Calculated properties

According to optB86b-vdW, the (110) surface of IrSnSe (space group P21/c) (8.6 Å film) has a work function φ of 5.23 eV.